formula	system	functional	remark	result
the 180° domain wall on (100) in polar orthorhombic (Pca21) HfO2	with the tetragonal pattern kept and the polar layers shifted by half a cell, at -2% biaxial strain across the polar axis	HSE06 on r2SCAN+rVV10 geometries	not checked against measurements; no true barrier, as the top lies below an end in this method	barrier for the whole wall to move one step, with oxygen staying in its cation tetrahedron -2.6 mJ/m²
amorphous Ga-Zn oxide (Ga:Zn = 1:1)	Zn atom (bonded to 6 O; 3.81 Å from the defect) at an O vacancy (charge 0; the missing O was bonded to 2 Ga and 2 Zn; nearest metals Ga at 1.2 Å, Ga at 1.6 Å, Zn at 2.4 Å, Zn at 2.4 Å and Zn at 3.4 Å)	LAK on r2SCAN geometries	such values missed their lab check; a learned potential made the glass	C_Q(⁶⁷Zn) 15.6 MHz